Calculated properties

We ran r2SCAN+rVV10 on La6As3PS2 (space group C2/m, monoclinic) and found that its mean Bader charge on lanthanum atoms is 1.66 e, its mean Bader charge on arsenic atoms is -1.73 e, its mean Bader charge on phosphorus atoms is -1.80 e and its mean Bader charge on sulfur atoms is -1.47 e.
When V6FePd (space group Pm-3) is calculated with r²SCAN, the mean Bader charge on vanadium atoms is 0.54 e, the mean Bader charge on iron atoms is -1.35 e and the mean Bader charge on palladium atoms is -1.89 e.